Calculated properties

formula & system & functional & remark & energy of mixing from Ge2Se3S and Hf2Se3S as such sheets [meV/atom] \\
\hline
HfGeSe3S & isolated sheet & r²SCAN+rVV10 & doubtful: it includes the strain energy of another functional's geometry & 84.87 \\